Calculated properties

Within DFT-HSE06, Bi(Nb) in Cs2NbBr2I4 [I4/mmm] (on 1 of 4 sublattice sites) (remark: doubtful: it includes the strain energy of another functional's geometry) is found to have an energy of substitution of 0.13 eV.

Y(Ti) in cubic SrTiO3 (on 1 of 8 sublattice sites) was studied in PET-OMat-S (machine-learned potential), where its energy of substitution equals 2.47 eV.

Within SG4, Sc substituting for Ti in Sr2HfTiO6 [C2/m] (1 in 4) (remark: doubtful: it includes the strain energy of another functional's geometry) is found to have an energy of substitution of 1.98 eV.

Within SevenNet-l3i5+D3(BJ) (machine-learned potential), S substituting for Se (site 1 of 4) in HfSn3Se8 [P-1] (1 in 16) is found to have an energy of substitution of -0.39 eV.

Co(Cr) in Cr [Im-3m] (on 1 of 32 sublattice sites) was studied in PET-OMat-S (machine-learned potential), where its energy of substitution equals 0.64 eV.

Within DFT (LDA), Te(S) in Rb2Zn3S4 [Ibam] (on 1 of 16 sublattice sites) (remark: doubtful: it includes the strain energy of another functional's geometry) is found to have an energy of substitution of 1.24 eV.

Within r²SCAN+D3(BJ)-ATM+SOC, Na(In) in phi-AgIn2 [I4/mcm] (on 1 of 16 sublattice sites) (remark: doubtful: it includes the strain energy of another functional's geometry) is found to have an energy of substitution of -0.35 eV.

Within PET-OMAD-S (machine-learned potential), Cd(Zn) (4-fold site) in Y2AgZn3Ga4 [P-4m2] (on 1 of 12 sublattice sites) is found to have an energy of substitution of 0.23 eV.

P(Te) in La3Te2S [P-3m1] (on 1 of 8 sublattice sites) was studied in DFT-PBEsol, where its energy of substitution equals -0.16 eV.

Li(Cu) (next to 8 In and 2 Ni) in NiAgCu2In8 [C222] (on 1 of 6 sublattice sites) was studied in DFT-HSE06 (remark: doubtful: it includes the strain energy of another functional's geometry), where its energy of substitution equals -0.31 eV.

Cu(In) (site 3 of 3) in In7Te10 [R32] (on 1 of 14 sublattice sites) was studied in PET-OMat-S (machine-learned potential), where its energy of substitution equals 0.82 eV.

Within DFT-PBEsol, vanadium replacing Cr in cubic Laves phase NbCr2 (on 1 of 16 sublattice sites) is found to have an energy of substitution of -0.23 eV.